First-principles data

With RPBE//rev-vdW-DF2, we obtain for the surface reaction Mo((CH₃)₃CN)2Cl₂(a) → Mo(CH₃C(CH₂)(CH₃)N)((CH₃)₃CN)Cl₂(a) + H(a) on Mo(110) with a preadsorbed Zn density of 14.3 nm⁻² (cell cross-section 1.75 nm^2) a transition-state level on the energy profile, with the gas-phase reactant as zero of 2.79 eV.

Calculations on Fe incorporated on the Ti sublattice in anatase (titanium(IV) oxide) (total spin moment of 3 μB in the +1 charge state and 4 μB in the 0 charge state) with HISS (remark: the same atoms are lower as another defect) yield a ΔQ in the one-dimensional configuration coordinate diagram (+1/0) of 1.48 amu^½ Å and a maximum atomic displacement between charge states +1 and 0 of 0.12 Å.

Calculations on the layered Ruddlesden-Popper perovskite Ba₄Ti₃O₁₀ (stress-free, space group Fmm2, the ideal Ruddlesden-Popper cell's axes a ≤ b) with PBEsol (remark: the same calculation in r2SCAN+rVV10 missed its lab check; the cell is polar, so this may be a frozen ferroelectric's response) yield a frequency of the a-polarised soft phonon of 155 cm^-1, a b-axis soft-mode frequency of 155 cm^-1, a soft-mode frequency ω_s in the c direction of 116 cm^-1, a soft-mode fraction of the ionic dielectric constant along a of 0.38, a relative contribution of the soft mode to the lattice dielectric constant along b of 0.38 and a fraction of the c-axis ionic permittivity due to the soft mode of 0.16.

Calculations on Sn incorporated on the Al sublattice in Ta₂AlC in P6₃/mmc, #194 with optB86b-vdW on r²SCAN geometries (remark: not checked against measurements) yield a Sn impurity formation energy, referenced to bulk Sn and bulk Al of 0.60 eV.

With TASK, we obtain for a V_O–Cl pair near the amorphous SiO₂/β-Ga₂O₃(2̄01) heterointerface (1.0 Å from interface 1 on the β-Ga₂O₃ side) (remark: one site in one model; one charge is only metastable; the same calculation in HSE06 missed its lab check) a (0/-1) defect level above E_V of β-Ga₂O₃ of 4.23 eV.

Calculations on the Br-loss step SiBrI* → SiI* + Br* on the ScSi(010) slab (Sc/Si-terminated, bulk cell edges c < a < b) with harmonic transition-state theory on rev-vdW-DF2 (remark: this method missed its lab check on barriers; no saddle was found on the path; further bonds break past the saddle) yield a log10 of the forward rate coefficient in s⁻¹ at 200 °C of 11.4, a log10 of the forward rate coefficient in s⁻¹ at 300 °C of 11.8, a log10 of the forward rate coefficient in s⁻¹ at 400 °C of 12.1 and a log10(k_rev/s⁻¹) at 300 °C, per site at unit coverages of -2.9.

With r2SCAN, we obtain for an In atom (with a share of the trapped electrons; neighbours O at 2.15, 2.18, 2.24 and 2.26 Å; nearest metal Zn at 2.68 Å; 3.42 Å from the defect) at interstitial H (charge -1; as a hydroxyl; nearest metals In at 2.3 Å, Zn at 2.3 Å, Zn at 2.6 Å, In at 2.7 Å and In at 2.8 Å) in amorphous oxide with a metal composition of In:Ga:Zn = 3:1:1 (remark: a learned potential made the glass; it may ionize in a larger cell; metals trap two of the electrons, and in HSE06 such forms are almost never as stable as charge +1) a change in s-orbital occupation in the atomic sphere relative to the same atom in the defect-free structure of 0.14.

With r2SCAN, we obtain for an O atom (bonded to 2 Ga; to 1 In and 2 Ga without the defect; 2.51 Å from the defect) at interstitial H (charge -1; as H on metal; nearest metals In at 1.7 Å, Ga at 2.3 Å, Ga at 2.7 Å, Ga at 2.9 Å and Ga at 3.0 Å) in a-InGaO (In:Ga = 1:5) (remark: such values missed their lab check; a learned potential made the glass; usually not the lowest form at this charge; includes a lasting rearrangement of the glass) a NQCC C_Q for ¹⁷O of -6.19 MHz and an asymmetry parameter of the nuclear quadrupole interaction of 0.85.

Calculations on the reaction Si2H6* → SiH3SiH2* + H* on Ru(0001) precovered with 11.8 F per nm² (1.02 nm² cell) with RPBE//rev-vdW-DF2 (remark: it may split as it lands; the barrier may be too high, as the path starts above the reactants' lowest state; an earlier saddle may be higher) yield an activation barrier relative to the adsorbed reactant of 0.84 eV.

Calculations on an O vacancy with added H and OH near the interface of SiO2 on Si(001) (model 3) (1.8 Å into the amorphous SiO2 from interface 1) with HISS (remark: one site in one model; a lower structure may be missing; its depth differs with its charge; not checked against measurements) yield a ΔE of passivation with H₂ and O₂ molecular references at E_F = E_midgap(Si), negative = exothermic of -4.48 eV and a passivation reaction energy (negative if exothermic) from H2O (Fermi level at mid-gap of Si) of -1.72 eV.

Calculations on the recoil ejection of HfF4 from the surface of rearranged form of fluorinated monoclinic HfO2(-111), with F, then modified (O replaced by 2 F: 4.6 per nm²) (recoil of 4.253 eV along the outward normal given to the entire HfF₄ group with the ligands it shares with neighbours, 2 Hf–F and 2 F–Hf surface bonds, Hf 1.26 Å beneath the top atom, cell area 1.31 nm², 0 K, one trajectory) with r²SCAN molecular dynamics (remark: may be off, as the trajectory didn't conserve energy well) yield a maximum slab-atom displacement d_max as the HfF₄ clears the surface of 0.97 Å.

Calculations on an O atom (bonded to 4 In; 2.50 Å from the defect) at interstitial H (charge -1; as a hydroxyl; nearest metals In at 2.5 Å, In at 2.6 Å, In at 2.6 Å, In at 2.7 Å and In at 3.0 Å) in amorphous-phase In₂O₃ with r2SCAN (remark: not checked against measurements; a learned potential made the glass; it may ionize in a larger cell; metals trap two of the electrons, and in HSE06 such forms are almost never as stable as charge +1; includes a lasting rearrangement of the glass; without the cell's charged background, about 0.2 eV higher per unit of positive charge; with the core hole its sign may differ) yield an initial-state O 1s binding energy relative to the average for oxygen in the defect-free film of -0.13 eV and a defect-induced initial-state shift in the O 1s binding energy of the same atom of -0.17 eV.

Calculations on loss of one I atom from adsorbed SiCl₃I to the surface, forming SiCl₃* and I*, on Si-terminated Mo₅Si₃(110) with harmonic transition-state theory on RPBE//rev-vdW-DF2 (remark: the reactant is unbound in this method, so this means little) yield a log10 of the forward rate coefficient in s⁻¹ at 200 °C of 11.3, a log10 of the forward rate coefficient in s⁻¹ at 300 °C of 11.5 and a log10 of the forward rate coefficient in s⁻¹ at 400 °C of 11.7.

Calculations on a surface W atom (bonded to 10 W, and to F and S of the adsorbate; 0.1 Å above the adsorbate-free surface's top heavy atom) beside reacted SF4 (split into S (on W) and 4 × F (on W)) on clean W(110) (at a coverage of 0.88/nm²) with PBEsol ΔSCF on r²SCAN+rVV10 geometries (remark: its lab check passed, but had no case like this; other products may be lower) yield a W 4f7/2 BE (vs. E_F, one-point calibration to experiment) of 31.62 eV and a tungsten 4f7/2 core-electron binding energy shift (ΔCEBE) from the same level in the substrate of 0.23 eV.

With r²SCAN+rVV10//rev-vdW-DF2, we obtain for the reaction Ni(CH2CHCH2)(Cp)* → Ni(cyclo[CCHCHCHCH])(CH2CHCH2)* + H* on Ni-terminated δ-Ni2Si(100) (axes b < a < c) precovered with 2.9 N(CH3)2 per nm² (cell cross-section 1.05 nm^2) (remark: the same calculation in rev-vdW-DF2 missed its lab check on clean surfaces' barriers; the layer rearranges into a higher form than its reference, and a lower one may exist; it binds differently on the clean surface) a coverage-induced shift of the transition-state energy from its clean-surface value, both relative to the gas phase of 1.45 eV.

With HSE06, we obtain for Mg on Si's site next to Ti on Si's site in β-Si3N4 in P63/m (net spin 1 μB at charge -1 and 0 μB at charge -2) (remark: such values missed their lab check) a ħω_eff, charge state q = -1, along the -1/-2 configuration coordinate of 65 meV, a ΔE_rel at q = -2, initial geometry q = -1 of 0.91 eV, a Huang–Rhys S of the final charge state -2 after a vertical transition at the geometry of charge state -1 of 11, a ħω_eff, charge state q = -2, along the -1/-2 configuration coordinate of 75 meV and a photoluminescence linewidth at 0 K for recombination of a conduction-band electron with the defect in charge state -1 of 0.67 eV.

With PBEsol on HSE06 geometries, we obtain for Mn incorporated on the Zr sublattice in monoclinic zirconium(IV) oxide in P2₁/c, #14 (charge -2, spin 5/2, about C1 symmetry, nucleus: O with 2 Zr at 1.97 to 2.08 Å and 1 Mn at 2.09 Å, 2.09 Å from the atom with the most spin) an isotropic hyperfine parameter a for ¹⁷O of -7.96 MHz, an anisotropic ¹⁷O hyperfine coupling constant b (A∥ = a + 2b) of -1.25 MHz, an electric quadrupole interaction constant eQV_zz/h of O-17 of 0.07 MHz and a Voronoi spin population of the atom of 0.064 electrons.

Calculations on an In atom (bonded to 5 O; 3.32 Å from the defect) at an O vacancy with one H 2.9 Å away (charge -1; as H on metal; the missing O was bonded to 1 In, 1 Ga and 2 Zn; the metals nearest to the vacant site are Ga at 1.7 Å, In at 1.9 Å, Zn at 2.2 Å, Zn at 2.3 Å and In at 3.6 Å) in amorphous oxide with a metal composition of In:Ga:Zn = 3:2:1 with LAK on r²SCAN geometries (remark: such values missed their lab check, which had only other elements; a learned potential made the glass; it may ionize in a larger cell; metals trap two of the electrons, and in HSE06 such forms are almost never as stable as charge +1) yield a ¹¹⁵In quadrupolar coupling constant C_Q of -156 MHz.

With rev-vdW-DF2, we obtain for CH₃* on Al/Ni-terminated NiAl(110) bearing 3.0 pre-adsorbed N,N′-dimethylacetamidinate (Me-amd) ligands per nm² (1.64 nm² cell, Me-amd: N,N'-dimethylacetamidinate) an adsorbate net charge from Bader charge analysis of -0.60 e, a ΔΦ (after minus before adsorption) of -0.07 eV and an ω_max of the adsorbate (harmonic) of 2953 cm^-1.

Calculations on perovskite PbTiO3 with 2 Zr for Ti in 8 formula units (one quasi-random cell, stress-free, space group P4mm, pseudocubic axes a ≤ b ≤ c, single domain at 0 K and fixed strain) with r²SCAN+rVV10 with PBEsol's Born charges and ε∞ (remark: this method missed its lab check; functionals give different forms of the perovskite cell; the cell is polar, so this may be a frozen ferroelectric's response) yield a b-axis large-signal dielectric constant κ for a ±1 MV/cm field swing of 121, a change in polarization along b on applying 1 MV/cm of 10.61 μC cm⁻² and a dielectric energy density at an applied field of 1 MV/cm in the b direction of 5.20 J/cm³.

With ωB97X-D3(BJ), we obtain for the gas-phase reaction MoH2Cp2 + Si(CH3)(OSiH3)3 → MoH2(CH3)Cp + Si(OSiH3)3(cyclo[CHCHCHCHCH]) (second reactant: a molecular model of a methyl; surface modeled: a low-k organosilicate) a S(TS) − ΣS(isolated starting reactants) at 298 K and 1 bar for step 2 of 2 on the singlet path of -225.1 J/(mol K) and a zero-point part of the activation enthalpy with respect to the separated reactants in step 2 of the 2-step singlet mechanism of 8.2 kJ mol⁻¹.

Calculations on Si on C's site next to interstitial H in C in Fd-3m (net spin 0 μB at charge +1 and 1 μB at charge 0, in a metastable form at charge +1) with r2SCAN (remark: the pair isn't bound at some charges; this method missed its lab check) yield a charge-state transition level (+/0) referenced to the VBM of 1.31 eV and a donor ionization energy (+/0) of 3.05 eV.

Calculations on Au in place of Cu at a Σ5 symmetric tilt grain boundary in FCC Cu (boundary plane (210), tilt axis [001]) (areal density of 1 Au per 0.14 nm² of interface, extension normal to the interface at 0 K, in-plane cell vectors frozen, 30-site bicrystal, minimum width 3.6 Å, interfaces 12 Å apart, strain relative to the Au-free bicrystal length, tensile stress positive) with PBEsol yield a tensile stress at 18% strain of 19.3 GPa, a tensile stress at 21% strain of 20.6 GPa and a tensile stress at 24% strain of 21.0 GPa.

With r2SCAN, we obtain for La doping on the Al site in an amorphous Al₂O₃ capacitor stack with Ru(0001) electrodes on both sides (within the amorphous Al₂O₃ layer, d = 4.1 Å from the electrode's outermost plane, interface 1, 5 O neighbours, 10.5×10¹³ cm^-2) (remark: one site in one model; the defect moves or rebonds away from this site; not checked against measurements) a formation energy at the electrode's Fermi level (against double hcp La and fcc Al) of -1.24 eV.